Crystal & Space group & System & Theory & Result \\
\hline
CaNiIn$_{2}$ & Cmcm & - & optB88-vdW & electronic density of states near the Fermi level (within about 0.4 eV) 0.481 states/eV per atom \\
ZrN (zirconium nitride) & P$\bar{6}$2m & +2.4% biaxial strain parallel to (0001), zero out-of-plane strain & PET-OMAD-S (machine-learned potential) & lowest zone-centre optic mode frequency (negative when imaginary) 142.1 cm^-1 \\
YTl2BiSeS3 & Pm & - & PBEsol & polycrystalline longitudinal sound velocity 3.420 km/s; speed of sound (shear waves, polycrystal) 1.911 km/s; Debye temperature from elastic constants 212.8 K \\
InGa$_{2}$Sb$_{3}$ & I$\bar{4}$m2 & - & r2SCAN & lattice constant a 4.429 Å; length of lattice vector c 18.90 Å; ρ$_{calc}$ 5.549 g/cm³; ⟨d$_{NN}$⟩ 2.696 Å \\